Formula, Space group, Case, Theory, Remark, Result, lab value
sodium metaantimonite, "C2/c, monoclinic", -, r²SCAN, -, calculated VBM–CBM gap 1.72 eV, -
PbSnS2, P21/m, "sheet, 2 layers", PBE, -, electron affinity χ 2.69 eV, -
L12 MnPt3, "Pm-3m, cubic", "(111) surface plane, d_slab = 8.9 Å", PBEsol, -, spin polarization ratio near the Fermi energy 4.82 %; maximum site-projected spin moment 3.917 μB, -
CuAl3, C2/m, "B substituting for Al (next to 9 Al and 3 Cu), 1 in 27", PBEsol, -, unit-cell parameter a 4.956 Å; lattice constant b 2.805 Å; unit-cell edge length c 8.591 Å; average of the 12 shortest interatomic distances from the doping site 2.702 Å; volume change per atom -0.597 %, -
GaAlO3, "R3m, rhombohedral", "two-dimensional crystal, 1 layer thick", LDA, doubtful, electron affinity χ 7.42 eV, -
Al5P2As3, "Imm2, orthorhombic", -, PBEsol, doubtful, average electron effective mass 0.33 m₀, -
Ti2SiGe, "P-6m2, hexagonal", -, PBE, doubtful, density of states within about 0.2 eV of the Fermi energy 0.468 states/eV per atom, -
WMoSTe3, "Cm, monoclinic", "two-dimensional crystal, 3L", PBE+D3(BJ), doubtful, electron affinity χ 4.63 eV, -
PtSTe, "P3m1, trigonal", -, PBEsol, -, E_form -0.35 eV per atom, -
CoAuSe4, P21/c, "(010) surface, 9.0 Å film", RPBE, -, vacuum work function 4.85 eV, -
Cd5S2Se2Te, "I-4m2, tetragonal", "(100) surface plane, d_slab = 8.6 Å", PBE+D3, doubtful: it includes the strain energy of another functional's geometry, E_surf 0.44 J/m^2, -
Ga4AlAs5, "I-4, tetragonal", "(100) surface plane, d_slab = 18.0 Å", HSE06@PBE, -, electron affinity χ 3.78 eV, -
Si5GeN8, "Pm, monoclinic", "C substituting for N (site 2 of 8), substitution level 1/16", mBJ, -, cell spin magnetic moment 1 μB; maximum site-projected spin moment 0.416 μB, -
Sn3SiGe4, "Amm2, orthorhombic", -, MACE-MPA-0 (machine-learned potential), -, volume per atom 22.3 Å3/atom, -
Sc2In, "P6_3/mmc, hexagonal", "(10-10) surface plane, d_slab = 12.9 Å", PBEsol, -, density of states within about 0.2 eV of the Fermi energy 1.031 states/eV per atom, -
cubic BaZrO3, Pm-3m, -, PBE, -, unit-cell parameter a 4.227 Å; ρ_calc 6.079 g/cc; average nearest-neighbour interatomic distance 2.289 Å; mean Ba–neighbor distance (12 nearest neighbors) 2.989 Å, "a = 4.19 Å, density = 6.24 g/cm³ (cubic perovskite)"